Calculated properties

Calculations on an isolated pair of neutral Tc atoms (lowest electronic state found, relative to the separate atoms) with scalar-relativistic r2SCAN (remark: not checked against measurements; r2SCAN's free Tc atom has a configuration that isn't the lowest in CCSD(T)) yield an interaction energy (1.6 Å apart) of 1.927 eV, an interaction energy (1.8 Å apart) of -2.525 eV and an interaction energy (2 Å apart) of -2.914 eV.
With scalar-relativistic PBE0, we obtain for an isolated pair of neutral Li and In atoms (lowest electronic state found, relative to the separate atoms) (remark: not checked against measurements) an interaction energy (0.1 Å apart) of 9840.3 eV, an interaction energy (0.125 Å apart) of 6782.8 eV, an interaction energy (0.15 Å apart) of 4934.2 eV, an interaction energy (0.2 Å apart) of 2930.6 eV, an interaction energy (0.25 Å apart) of 1890.2 eV and an interaction energy (0.3 Å apart) of 1259.4 eV.
Calculations on a free pair of neutral silicon and indium atoms (lowest-energy state found, with respect to the isolated atoms) with scalar-relativistic ωB97M-V (remark: not checked against measurements) yield an interaction energy (0.25 Å apart) of 7421.3 eV, an interaction energy (0.3 Å apart) of 4934.3 eV, an interaction energy (0.35 Å apart) of 3435.4 eV, an interaction energy (0.4 Å apart) of 2419.6 eV, an interaction energy (0.45 Å apart) of 1739.7 eV and an interaction energy (0.5 Å apart) of 1282.3 eV.
With scalar-relativistic LDA, we obtain for a free pair of neutral sodium and lead atoms (lowest-energy state found, with respect to the isolated atoms) (remark: not checked against measurements; lacks spin-orbit coupling, which matters here) an interaction energy (1.5 Å apart) of 14.53 eV, an interaction energy (1.6 Å apart) of 9.784 eV, an interaction energy (1.8 Å apart) of 4.225 eV, an interaction energy (2 Å apart) of 1.403 eV, an interaction energy (2.2 Å apart) of -0.070 eV and an interaction energy (2.4 Å apart) of -0.823 eV.
With scalar-relativistic ωB97M-V, we obtain for a free pair of neutral hydrogen and cobalt atoms (lowest-energy state found, with respect to the isolated atoms) (remark: not checked against measurements) an interaction energy (0.6 Å apart) of 31.61 eV, an interaction energy (0.7 Å apart) of 17.44 eV, an interaction energy (0.8 Å apart) of 9.444 eV, an interaction energy (0.9 Å apart) of 4.818 eV, an interaction energy (1 Å apart) of 1.719 eV and an interaction energy (1.1 Å apart) of -0.187 eV.
Calculations on an isolated pair of neutral Ar and La atoms (lowest electronic state found, relative to the separate atoms) with scalar-relativistic CCSD(T) (remark: not checked against measurements; less sure, as one determinant describes the pair poorly) yield an interaction energy (2.2 Å apart) of 2.907 eV.
Calculations on an isolated pair of neutral He atoms (lowest electronic state found, relative to the separate atoms) with scalar-relativistic CCSD(T) (remark: the same calculation in r2SCAN missed its lab check on noble gases' repulsion below 80 eV; less sure, as one determinant describes the pair poorly) yield an interaction energy (0.4 Å apart) of 41.20 eV.
Calculations on a free pair of neutral chromium and ruthenium atoms (lowest-energy state found, with respect to the isolated atoms) with scalar-relativistic PBE0 (remark: not checked against measurements) yield an interaction energy (1.2 Å apart) of 32.80 eV, an interaction energy (1.3 Å apart) of 17.47 eV, an interaction energy (1.4 Å apart) of 8.548 eV, an interaction energy (1.5 Å apart) of 3.583 eV, an interaction energy (1.6 Å apart) of 1.001 eV and an interaction energy (1.8 Å apart) of -0.629 eV.
Calculations on a free pair of neutral tantalum and tungsten atoms (lowest-energy state found, with respect to the isolated atoms) with scalar-relativistic ωB97M-V (remark: not checked against measurements; lacks spin-orbit coupling, which matters here) yield an interaction energy (1.8 Å apart) of 0.076 eV and an interaction energy (2 Å apart) of -2.232 eV.
Calculations on a free pair of neutral selenium and bromine atoms (lowest-energy state found, with respect to the isolated atoms) with scalar-relativistic PBE0 (remark: not checked against measurements) yield an interaction energy (1.3 Å apart) of 40.05 eV, an interaction energy (1.4 Å apart) of 25.07 eV, an interaction energy (1.5 Å apart) of 15.00 eV, an interaction energy (1.6 Å apart) of 8.306 eV, an interaction energy (1.8 Å apart) of 1.091 eV and an interaction energy (2 Å apart) of -1.716 eV.
Calculations on an isolated pair of neutral Sb and La atoms (lowest electronic state found, relative to the separate atoms) with scalar-relativistic ωB97M-V (remark: not checked against measurements) yield an interaction energy (0.8 Å apart) of 775.3 eV, an interaction energy (0.9 Å apart) of 494.4 eV, an interaction energy (1 Å apart) of 320.2 eV, an interaction energy (1.1 Å apart) of 213.5 eV, an interaction energy (1.2 Å apart) of 146.3 eV and an interaction energy (1.3 Å apart) of 102.0 eV.
With scalar-relativistic ωB97M-V, we obtain for an isolated pair of neutral Li and Ir atoms (lowest electronic state found, relative to the separate atoms) (remark: not checked against measurements; lacks spin-orbit coupling, which matters here) an interaction energy (1.3 Å apart) of 6.108 eV, an interaction energy (1.4 Å apart) of 3.504 eV, an interaction energy (1.5 Å apart) of 1.805 eV, an interaction energy (1.6 Å apart) of 0.611 eV, an interaction energy (1.8 Å apart) of -1.051 eV and an interaction energy (2 Å apart) of -1.923 eV.
With scalar-relativistic r2SCAN, we obtain for a free pair of neutral strontium and rhodium atoms (lowest-energy state found, with respect to the isolated atoms) (remark: not checked against measurements) an interaction energy (0.3 Å apart) of 10281.4 eV, an interaction energy (0.35 Å apart) of 6963.9 eV, an interaction energy (0.4 Å apart) of 4952.4 eV, an interaction energy (0.45 Å apart) of 3482.9 eV, an interaction energy (0.5 Å apart) of 2500.4 eV and an interaction energy (0.6 Å apart) of 1400.3 eV.
Calculations on a free pair of neutral rhodium and platinum atoms (lowest-energy state found, with respect to the isolated atoms) with scalar-relativistic CCSD(T) (remark: not checked against measurements; lacks spin-orbit coupling, which matters here) yield an interaction energy (1.8 Å apart) of 2.164 eV, an interaction energy (2 Å apart) of -1.639 eV and an interaction energy (2.2 Å apart) of -2.756 eV.
With scalar-relativistic PBE0, we obtain for a free pair of neutral germanium and lanthanum atoms (lowest-energy state found, with respect to the isolated atoms) (remark: not checked against measurements) an interaction energy (0.3 Å apart) of 10527.5 eV, an interaction energy (0.35 Å apart) of 7134.4 eV, an interaction energy (0.4 Å apart) of 4925.9 eV, an interaction energy (0.45 Å apart) of 3456.2 eV, an interaction energy (0.5 Å apart) of 2508.1 eV and an interaction energy (0.6 Å apart) of 1416.3 eV.
Calculations on a free pair of neutral nitrogen and calcium atoms (lowest-energy state found, with respect to the isolated atoms) with scalar-relativistic Hartree-Fock (remark: not checked against measurements; the basis may hold a barely bound electron too tightly) yield an interaction energy (0.5 Å apart) of 388.0 eV.
With scalar-relativistic r2SCAN, we obtain for a free pair of neutral potassium and antimony atoms (lowest-energy state found, with respect to the isolated atoms) (remark: not checked against measurements) an interaction energy (1.2 Å apart) of 79.71 eV, an interaction energy (1.3 Å apart) of 54.72 eV, an interaction energy (1.4 Å apart) of 37.49 eV, an interaction energy (1.5 Å apart) of 25.73 eV, an interaction energy (1.6 Å apart) of 17.76 eV and an interaction energy (1.8 Å apart) of 8.651 eV.
Calculations on a free pair of neutral beryllium and rhenium atoms (lowest-energy state found, with respect to the isolated atoms) with scalar-relativistic CCSD(T) (remark: not checked against measurements) yield an interaction energy (0.45 Å apart) of 656.2 eV, an interaction energy (0.5 Å apart) of 478.8 eV and an interaction energy (0.6 Å apart) of 270.0 eV.
Calculations on a free pair of neutral lanthanum and tantalum atoms (lowest-energy state found, with respect to the isolated atoms) with scalar-relativistic MP2 (remark: not checked against measurements; lacks spin-orbit coupling, which matters here) yield an interaction energy (2.2 Å apart) of -3.321 eV.
Calculations on a free pair of neutral tantalum and iridium atoms (lowest-energy state found, with respect to the isolated atoms) with scalar-relativistic LDA (remark: not checked against measurements) yield an interaction energy (1 Å apart) of 272.7 eV.
With scalar-relativistic Hartree-Fock, we obtain for a free pair of neutral beryllium and niobium atoms (lowest-energy state found, with respect to the isolated atoms) (remark: not checked against measurements) an interaction energy (0.8 Å apart) of 88.45 eV, an interaction energy (0.9 Å apart) of 55.91 eV, an interaction energy (1 Å apart) of 35.61 eV, an interaction energy (1.1 Å apart) of 23.22 eV, an interaction energy (1.2 Å apart) of 15.78 eV and an interaction energy (1.3 Å apart) of 11.31 eV.
With scalar-relativistic Hartree-Fock, we obtain for a free pair of neutral helium and technetium atoms (lowest-energy state found, with respect to the isolated atoms) (remark: not checked against measurements) an interaction energy (2.2 Å apart) of 0.723 eV, an interaction energy (2.4 Å apart) of 0.496 eV and an interaction energy (2.6 Å apart) of 0.337 eV.
With scalar-relativistic Hartree-Fock, we obtain for a free pair of neutral phosphorus and palladium atoms (lowest-energy state found, with respect to the isolated atoms) (remark: not checked against measurements) an interaction energy (0.6 Å apart) of 731.3 eV, an interaction energy (0.7 Å apart) of 446.2 eV, an interaction energy (0.8 Å apart) of 279.4 eV, an interaction energy (0.9 Å apart) of 169.0 eV, an interaction energy (1 Å apart) of 101.7 eV and an interaction energy (1.1 Å apart) of 61.82 eV.
With scalar-relativistic ωB97M-V, we obtain for an isolated pair of neutral Cu and Ru atoms (lowest electronic state found, relative to the separate atoms) (remark: not checked against measurements) an interaction energy (1.3 Å apart) of 29.00 eV, an interaction energy (1.4 Å apart) of 17.98 eV, an interaction energy (1.5 Å apart) of 11.10 eV, an interaction energy (1.6 Å apart) of 6.506 eV, an interaction energy (1.8 Å apart) of 1.302 eV and an interaction energy (2 Å apart) of -0.841 eV.
With scalar-relativistic r2SCAN, we obtain for a free pair of neutral krypton and lutetium atoms (lowest-energy state found, with respect to the isolated atoms) (remark: not checked against measurements) an interaction energy (0.35 Å apart) of 8754.5 eV, an interaction energy (0.4 Å apart) of 5959.1 eV, an interaction energy (0.45 Å apart) of 4197.0 eV, an interaction energy (0.5 Å apart) of 3022.5 eV, an interaction energy (0.6 Å apart) of 1590.8 eV and an interaction energy (0.7 Å apart) of 887.1 eV.
With scalar-relativistic CCSD(T), we obtain for the isolated neutral Zn–Zn diatomic system (lowest-energy state found, with respect to the isolated atoms) (remark: not checked against measurements) an interaction energy (0.7 Å apart) of 456.6 eV, an interaction energy (0.8 Å apart) of 272.7 eV, an interaction energy (1 Å apart) of 102.7 eV, an interaction energy (1.1 Å apart) of 63.08 eV, an interaction energy (1.2 Å apart) of 39.83 eV and an interaction energy (1.3 Å apart) of 25.90 eV.
With scalar-relativistic Hartree-Fock, we obtain for a free pair of neutral carbon and chlorine atoms (lowest-energy state found, with respect to the isolated atoms) (remark: not checked against measurements) an interaction energy (1.4 Å apart) of -0.922 eV.
With scalar-relativistic r2SCAN, we obtain for a free pair of neutral manganese and tin atoms (lowest-energy state found, with respect to the isolated atoms) (remark: not checked against measurements) an interaction energy (0.7 Å apart) of 610.2 eV, an interaction energy (0.8 Å apart) of 374.1 eV, an interaction energy (0.9 Å apart) of 241.7 eV, an interaction energy (1 Å apart) of 158.9 eV, an interaction energy (1.1 Å apart) of 104.8 eV and an interaction energy (1.2 Å apart) of 68.93 eV.
Calculations on a free pair of neutral phosphorus and iodine atoms (lowest-energy state found, with respect to the isolated atoms) with scalar-relativistic MP2 (remark: not checked against measurements) yield an interaction energy (0.45 Å apart) of 1962.8 eV, an interaction energy (0.5 Å apart) of 1469.2 eV, an interaction energy (0.6 Å apart) of 879.8 eV, an interaction energy (0.7 Å apart) of 532.7 eV, an interaction energy (0.8 Å apart) of 330.5 eV and an interaction energy (0.9 Å apart) of 214.5 eV.
Calculations on an isolated pair of neutral Mg and Ir atoms (lowest electronic state found, relative to the separate atoms) with scalar-relativistic CCSD(T) (remark: not checked against measurements; lacks spin-orbit coupling, which matters here; less sure, as one determinant describes the pair poorly) yield an interaction energy (1.8 Å apart) of 2.146 eV.
Calculations on a free pair of neutral silver and antimony atoms (lowest-energy state found, with respect to the isolated atoms) with scalar-relativistic ωB97M-V (remark: not checked against measurements) yield an interaction energy (0.35 Å apart) of 9035.6 eV, an interaction energy (0.4 Å apart) of 6254.9 eV, an interaction energy (0.45 Å apart) of 4534.7 eV, an interaction energy (0.5 Å apart) of 3379.6 eV, an interaction energy (0.6 Å apart) of 1924.2 eV and an interaction energy (0.7 Å apart) of 1109.3 eV.
With scalar-relativistic ωB97M-V, we obtain for a free pair of neutral beryllium and sodium atoms (lowest-energy state found, with respect to the isolated atoms) (remark: not checked against measurements) an interaction energy (1.2 Å apart) of 8.927 eV, an interaction energy (1.3 Å apart) of 7.020 eV, an interaction energy (1.4 Å apart) of 5.583 eV, an interaction energy (1.5 Å apart) of 4.441 eV, an interaction energy (1.6 Å apart) of 3.512 eV and an interaction energy (1.8 Å apart) of 2.162 eV.